Calculated properties

crystal	system	functional	remark	transition level above valence band of bixbyite In2O3 (0/-2) [eV]
oxygen interstitial (O_i) in the vicinity of the bixbyite In2O3(001)–amorphous Al2O3 interface	7.5 Å into the bixbyite In2O3 from interface 1, bonded to 1 In + 2 O at charge +2, bonded to 4 In at charge -2	TASK	one site in one model; the defect moves or rebonds away from this site; its depth differs with its charge; the same calculation in HSE06 missed its lab check	1.66